Calculated properties

compound  space group  theory  electronic DOS in a window of about ±0.2 eV centered on the Fermi energy [states/eV per atom]  Fermi velocity averaged over the Fermi surface [10⁵ m/s]  direction-averaged ω<sub>p</sub> [eV]  in-plane Drude plasma frequency [eV]  ħω_p,c [eV]  direction-averaged ρλ [10⁻¹⁶ Ω m²]
NbZn2Mg  P4/mmm  r2SCAN meta-GGA  0.432  4.599  4.284  4.034  4.744  15.06